Simulation summary

TlBiCu2Cl6 (space group R-3)
functional: r2SCAN+rVV10
energy above hull: 68 meV/atom
cohesive energy: 3.05 eV/atom
density: 4.47 g/cm³
formation energy with spin-orbit coupling: -0.886 eV/atom

Mn5Ir (space group Amm2)
functional: r2SCAN
resistivity times mean free path along worst axis: 28.4 ×10⁻¹⁶ Ω m²

Ca2 Ga4 Ir3 Zn1 (space group #115)
functional: r2SCAN
states at Fermi level with spin-orbit coupling: 0.48 per eV per atom

PtInAl (space group Pnma)
functional: r2SCAN
electrons per atom (filled shells, Al 3p): 2.1
band centre from the Fermi level (filled shells, Al 3p): -4.53 eV